First-principles data

cluster of 6 Bi atoms on a single layer of 1T-SnS$_2$, lowest-energy geometry found, no chemical reaction with the support
functional: HSE06+D3(BJ)//r2SCAN+rVV10
remark: the same calculation in r2SCAN+rVV10 missed its lab check
E$_{bind}$ per atom, free-atom reference (positive = stable): 2.34 eV
E_4 + E_2 − E$_N$ (adsorbed clusters, N the total number of atoms): 1.75 eV